DFT results

BaCaAg2As2 in P-3m1 was studied in LDA+SOC, where its cell volume per atom equals 23.0 Å³ per atom.